| Crystal | Symmetry | Theory | Result |
|---|---|---|---|
| Ba2Rh2Sn | C2/c | r2SCAN | states at Fermi level with spin-orbit coupling 0.59 per eV per atom |
| tetragonal Sc2SnO2 | I4/mmm | r2SCAN | states at Fermi level with spin-orbit coupling 0.18 per eV per atom |
| Sr3Pt2In3 | C2/m | r2SCAN | states at Fermi level with spin-orbit coupling 0.43 per eV per atom |
| orthorhombic Hf3Ga4 | Cmcm | r2SCAN | states at Fermi level with spin-orbit coupling 0.44 per eV per atom |
| orthorhombic YSc2Te | Cmcm | r2SCAN+rVV10 | states at Fermi level with spin-orbit coupling 0.77 per eV per atom |
| monoclinic Cr2Rh3Pt4 | C2/m | r2SCAN | states at Fermi level with spin-orbit coupling 1.13 per eV per atom; cohesive energy with spin-orbit coupling 5.04 eV/atom |
| tetragonal NiCu4Au5 | P4/mmm | r2SCAN | states at Fermi level with spin-orbit coupling 0.36 per eV per atom |
| monoclinic Ca3Zn2Sn4 | C2/m | r2SCAN | states at Fermi level with spin-orbit coupling 0.18 per eV per atom |
| Hf3AlC2 MAX phase | P63/mmc | r2SCAN | states at Fermi level with spin-orbit coupling 0.22 per eV per atom; cohesive energy with spin-orbit coupling 7.05 eV/atom |
| tetragonal Sc2HfGa2 | P4/mbm | r2SCAN | states at Fermi level with spin-orbit coupling 0.85 per eV per atom |
| FeRhIr2 | C2/m | r2SCAN | states at Fermi level with spin-orbit coupling 0.80 per eV per atom; cohesive energy with spin-orbit coupling 5.77 eV/atom |
| tetragonal VMnIrGa | I-4m2 | r2SCAN | states at Fermi level with spin-orbit coupling 0.57 per eV per atom |
| tetragonal CaAu3Si | P4/nmm | r2SCAN | states at Fermi level with spin-orbit coupling 0.43 per eV per atom |
| cubic Ti4Ir7Si6 | Im-3m | r2SCAN | states at Fermi level with spin-orbit coupling 0.29 per eV per atom; cohesive energy with spin-orbit coupling 6.27 eV/atom |
| rhombohedral Sc2AuZn16 | R3m | r2SCAN | states at Fermi level with spin-orbit coupling 0.28 per eV per atom |
| hexagonal HfNbCAs | P63mc | r2SCAN | states at Fermi level with spin-orbit coupling 0.15 per eV per atom |
| orthorhombic Ba4AgTe3 | Pmmm | r2SCAN+rVV10 | states at Fermi level with spin-orbit coupling 0.71 per eV per atom |
| cubic PdPtZnAl | F-43m | r2SCAN | states at Fermi level with spin-orbit coupling 0.36 per eV per atom |
| Rh2NiSb | P4/mmm | r2SCAN | states at Fermi level with spin-orbit coupling 0.33 per eV per atom |
| orthorhombic TaNiIr | Cmcm | r2SCAN | states at Fermi level with spin-orbit coupling 0.54 per eV per atom; cohesive energy with spin-orbit coupling 6.67 eV/atom |
| BaNiSn | C2/m | r2SCAN | states at Fermi level with spin-orbit coupling 0.60 per eV per atom |
| W3Mo5 | Amm2 | r2SCAN | states at Fermi level with spin-orbit coupling 0.45 per eV per atom |
| La5SbS4 | Immm | r2SCAN+rVV10 | states at Fermi level with spin-orbit coupling 0.52 per eV per atom |
| tetragonal BaNiIrAs2 | I-4m2 | r2SCAN | states at Fermi level with spin-orbit coupling 0.65 per eV per atom |